Computed values

ωB97M-V//ωB97X-D3(BJ) predicts that the reactant complex of the gas-phase protolysis MoOCl4 + CH3SH → MoO(CH3S)Cl3 + HCl (singlet) (remark: not checked against measurements) has an enthalpy relative to the separated reactants at 298 K of -50.6 kJ/mol.
PW6B95-D3(BJ)//ωB97X-D3(BJ) predicts that the exit-channel complex of the gas-phase protolysis Sn(N(CH3)2)4 + HCl ⟶ Sn(N(CH3)2)3Cl + HN(CH3)2 (singlet state) (remark: not checked against measurements) has an enthalpy relative to the separated reactants at 298 K of -131.2 kJ/mol.
ωB97M-V//ωB97X-D3(BJ) gives the pre-reaction complex of the gas-phase protolysis BBr2OH + H2O → BBr(OH)2 + HBr (singlet state) (remark: not checked against measurements) an enthalpy relative to the separated reactants at 298 K of -34.0 kJ/mol.
r2SCAN-D4//ωB97X-D3(BJ) gives the entrance complex for the Nb(CH3O)4(HCHO) + OH abstraction channel of the gas-phase O + Nb(CH3O)5 reaction (spin multiplicity 3) (remark: not checked against measurements) an enthalpy relative to the separated reactants at 298 K of -112.9 kJ/mol.